Simulation summary

α-Al2O3 (space group R-3c), C on Al's site next to Cl on O's site by r2SCAN (remark: a lower state of C_Al–Cl_O(+3) may be missing; C_Al–Cl_O can rearrange into a lower defect) => transition level ε(3+/2+) measured from the VBM -0.01 eV
cubic Ge(SeO3)2 (space group #205), S atom occupying an O lattice site by DD-RSH-CAM (remark: further charges may be stable) => transition level ε(4+/2+) measured from the VBM 2.08 eV, transition level ε(4+/2+) measured down from the CBM 4.87 eV, transition level ε(2+/0) measured from the VBM 2.26 eV, transition level ε(2+/0) measured down from the CBM 4.69 eV, transition level ε(0/-) measured from the VBM 5.99 eV, transition level ε(0/-) measured down from the CBM 0.96 eV